DFT results

According to r2SCAN, L12 YAl3 [Pm-3m] has a density of 3.694 g/cm3, a mean nearest-neighbor separation of 3.000 angstrom, an a of 4.242 angstrom and a mean bond length between the Al site and its 12 nearest neighbours of 3.000 angstrom. When YAl3 (hexagonal, high-temperature) is measured, the density is 3.6 g/cm³.

At the PBE+D3(BJ) level, CuC₅N₃H₄S [P2₁] (under an applied pressure of 4 GPa) shows an a of 3.490 angstrom, a unit-cell parameter b of 10.29 angstrom, a lattice parameter c of 7.806 angstrom, a density of 2.443 g/cm3 and a mean nearest-neighbor separation of 1.229 angstrom.